## ScMoO4F (C2/m, monoclinic), F_i (q = 0) defect, simulation box of 28 atoms
r²SCAN results
remark: doubtful
computed electronic gap between occupied and empty levels: 0.152 eV

## Ti7PtC5 (Cm, monoclinic), long dopant–dopant distance
GGA-PBEsol results
electronic density of states near the Fermi level (within about 0.4 eV): 0.538 states/eV per atom
pair interaction energy (negative = attractive): 1.009 eV